{"formula": "SnZn₂O₄", "sg": "I-42d", "xc": "HSE06", "calculated electronic band gap [eV]": 2.69}
{"formula": "Zn₃MgSe₄", "sg": "P-43m", "xc": "r²SCAN", "net spin moment [μB per atom]": 0.00}
{"formula": "CoNd₂Sb₄", "sg": "P-4m2", "case": "(102) face", "xc": "r2SCAN+rVV10", "specific surface energy [J/m^2]": 1.03}
{"formula": "In3VO7", "sg": "Cmcm", "xc": "r²SCAN", "calculated electronic band gap [eV]": 1.73}
{"formula": "monoclinic InVO4", "sg": "C2/m", "xc": "r2SCAN (on a learned potential's structures, which DFT didn't relax again where its forces were small, with any size correction from that potential's own relaxations)", "remark": "here with no correction for the supercell's size", "3D percolation barrier for interstitial H migration [eV]": 0.495}
{"formula": "Ga₂CoGd", "sg": "Cmmm", "case": "(100) face", "xc": "r²SCAN", "specific surface energy [J/m^2]": 1.43}
{"formula": "Co₂CuLi₂O₆", "sg": "C2/m", "xc": "r²SCAN", "remark": "the magnetic order is undecided", "largest atom-resolved magnetic moment [μB]": 0.96, "saturation magnetic polarisation J_s [T]": 0.00, "Fermi-level spin polarization magnitude [%]": 0.00, "magnetic energy difference ΔE = E_other − E_FM (lowest-energy other order) [meV per magnetic atom]": -2}
{"formula": "Sr3TiO5", "sg": "P4/ncc", "xc": "r2SCANh", "volume per atom [Å³ per atom]": 16.0}
{"formula": "LiNbO2", "sg": "P63/mmc", "xc": "r2SCAN+rVV10", "shear elastic modulus [GPa]": 116, "Young's modulus [GPa]": 284}
{"formula": "tetragonal perovskite SnTiO₃", "xc": "r²SCAN", "density [g/cm3]": 5.37, "atomization energy per atom [eV/atom]": 5.76}
{"formula": "Ta2Nb", "sg": "P-3m1", "case": "(11-20) surface", "xc": "the study of adsorption in HSE06+D4 (starting from r2SCAN's structures)", "energy change on oxygen adsorption using the HSE06 hybrid functional with Grimme's D4 dispersion [eV]": -2.76}
{"formula": "yavapaiite-type BaZrP₂O₈", "xc": "an estimate of Ce³⁺'s light (r2SCAN+U ΔSCF and a learned potential's force constants)", "estimated Stokes shift of the Ce³⁺ emission [eV]": 0.11, "estimated PL linewidth of each Ce(III) doublet component at room temperature [meV]": 133}